Simulation summary

Compound & Space group & Theory & Interband ε2 averaged over 800–2500 nm \\
\hline
Ba2Mg4GaGe3 & P-4m2 & r2SCAN meta-GGA & 16 \\